First-principles data

1. (001) B1 zirconium monocarbide surface, film 11.7 angstroms in thickness: GGA-PBEsol mean NN distance 2.288 Å, distance between the top and bottom atomic planes of the slab 9.327 Å, minimum nearest-neighbour distance 2.233 Å
2. SnNbS3Se [Cm], 2D sheet, 2 monolayers: r2SCAN+D3(BJ) mean NN distance 2.476 Å, thickness between the outermost atoms 8.997 Å, average interlayer spacing 5.909 Å